Computed values

According to r²SCAN, a neutral Au vacancy in ScNi2Au [P4/mmm] (32-atom cell) has an average outward displacement of the defect's nearest neighbors of -0.043 Å and a largest displacement magnitude among host-lattice atoms of 0.134 Å.

According to r²SCAN, a neutral Ag-on-Sc antisite in Sc2Ag2SnS6 [C2/m] (33-atom cell) has an average outward displacement of the defect's nearest neighbors of 0.021 Å and a largest displacement magnitude among host-lattice atoms of 0.247 Å.